Calculated properties

| crystal | space group | case | functional | cell volume per atom [A^3/atom] |
|---|---|---|---|---|
| Y2ScAlS6 | R3, No. 146 | - | LDA | 20.8 |
| CuAlSnSe4 | I-4, No. 82 | +2% biaxial strain in the (001) plane | r²SCAN | 25.6 |